Calculated properties

ωB97M-V/SMD//B3LYP-D4 gives the second intermediate in the aqueous cleavage of the Si-O bond of Si(OSiH3)2F-OSiH3 (a cluster model of SiO2) by two HF (3 further explicit waters, etchant at 1 mol/L, its parts already together, associative path; at this point: adduct) a Si-O Wiberg bond order (bond to the leaving group) of 0.39, an intrinsic atomic orbital charge on the central Si of 1.97 e and an intrinsic atomic orbital charge on the leaving O of -0.85 e. BEEF-vdW on rev-vdW-DF2 geometries gives an ordered monolayer of the carboxylic acid C5H10O2 (R-COOH → RCOO* + H*, R = butyl, H* on a surface anion) on bare monoclinic HfO2(001) substrate (areal density 2.53 nm⁻², 2-molecule supercell) (remark: not checked against measurements; includes a rearrangement of the surface) a reaction energy per molecule (from the uncoated surface and the gas, negative if favourable) of -2.28 eV.